| Crystal | Symmetry | System | Functional | Remark | Result |
|---|---|---|---|---|---|
| gaseous Sc(SiMe3)Cl2 | - | name: dichloro(trimethylsilyl)scandium | binary-encounter-Bethe (BEB) theory on Hartree-Fock orbitals with an ωB97M-V threshold | not checked against measurements; Hartree-Fock's electronic state may differ from DFT's | peak total electron-impact ionisation cross-section 21.8 Å²; peak position of the electron-impact ionization cross section 69 eV |
| gaseous MnCl2⁺ | - | quintet, cation of: manganese dichloride | PBE0-D3(BJ)//ωB97X-D3(BJ) | - | septet electronic energy relative to the quintet 0.49 eV |
| α-quartz SiO2 | P3221 | F on O's site next to a vacancy of Si, charge 0, spin 1/2, about C1 symmetry, nucleus: Si with 4 O at 1.61 to 1.62 Å, 3.29 Å from the atom with the most spin | DD-PBE0 on HSE06 geometries | the isotropic part lacks core polarization | ²⁹Si Fermi contact term 1.14 MHz; ²⁹Si anisotropic hyperfine parameter b (with A∥ = a + 2b) -0.56 MHz |
| MoO(acac)* → MoO* + acac* on Mo(111) | - | acac: acetylacetonate | harmonic transition-state theory on RPBE//rev-vdW-DF2 | only an estimate, as no saddle converged | log10 of the forward rate constant in s⁻¹ at 200 °C 5.9; log10 of the forward rate constant in s⁻¹ at 300 °C 7.2; log10 of the forward rate constant in s⁻¹ at 400 °C 8.2; log10 of the backward rate constant in site⁻¹ s⁻¹ at 300 °C and unit coverages 4.7 |
| gaseous CoCl2(NH2)⁺ | - | sextet, cation of: amidodichlorocobalt | ωB97M-V//ωB97X-D3(BJ) | the quartet is spin-contaminated, so the true gap may differ much | change in electronic energy from sextet to quartet 0.34 eV |
| ruthenium monoaluminide | Pm-3m | glide on (110) with slip vector 1/2[1-11], under 3% tensile strain along the plane's normal, counting the work against that constant stress | PBEsol on r2SCAN geometries | not checked against measurements | unstable stacking-fault energy, also relaxed sideways 816 mJ/m² |
| dissociation of adsorbed IrO3 into adsorbed IrO2 and O on Ir(211) | - | - | r2SCAN+rVV10//rev-vdW-DF2 | this method puts whole depositions too far uphill | reaction energy for separately adsorbed reactants and products -1.52 eV |
| fifth transition state in the aqueous cleavage of the Si-N bond of Si(NH2)2(OH)-NHSiH3 (a cluster model of silicon nitride) by water (helped by F⁻) | - | 3 further explicit waters, etchant at 1 mol/L, associative path; at this point: Si-N breaks | ωB97M-V/SMD//B3LYP-D4 | - | Si–N(leaving group) Wiberg bond index 0.21; IAO net charge q(Si) of the central atom 1.76 e; IAO partial charge of the leaving nitrogen atom -0.99 e |